Simulation summary

## Ba3SrO4 [Pm-3m, No. 221]
HSE06 hybrid DFT results
theoretical smallest direct gap: 3.458 eV

## CsScS2 [P63/mmc, No. 194], -3% [1-100] uniaxial strain
MACE-MPA-0+D3(BJ) (machine-learned potential) results
remark: without LO-TO splitting
highest Γ-point phonon frequency: 386 cm⁻¹

## Rb2PdF3Cl [Amm2, No. 38], applied [001]–[010] shear of +2.25%
ωB97X results
theoretical smallest direct gap: 9.019 eV

## Zr2CuAs4 [P-4m2, No. 115], (001)-plane biaxial strain: +1.5%, cell clamped out of plane
HSE06 hybrid DFT results
theoretical bandgap energy: 0.00 eV

## YZnPO [R-3m], +4.5% shear strain between [1-100] and [11-20]
HSE06 hybrid DFT results
avg. NN distance r_NN: 2.297 Å
smallest first-neighbour distance of phosphorus: 2.358 Å
distance from phosphorus to the furthest atom in its first coordination sphere: 2.562 Å

## ScPt2Ag [I4/mmm], on the lattice of ScPt2Zn
HSE06 hybrid DFT results
theoretical bandgap energy: 0.00 eV

## silicon dioxide [Cc, No. 9], (010)-plane biaxial strain: +1.6%, cell clamped out of plane
mBEEF results
strain energy per atom: 1.671 meV per atom
avg. in-plane stress (+ = tension): 1.517 GPa

## BaCu2As2 [P4/nmm, No. 129]
HSE06 hybrid DFT results
lowest zone-center optical phonon frequency (negative if imaginary): 67.63 cm⁻¹